First-principles data

## KNaCd2Sb2 (P-3m1), (11-20) surface, 9.6 Å film
r2SCAN meta-GGA results
surface energy γ: 0.32 J/m^2

## KMnCl₃(100) (#127), 10.3 Å film
HSE03 results
remark: not the ground state
computed energy gap: 3.86 eV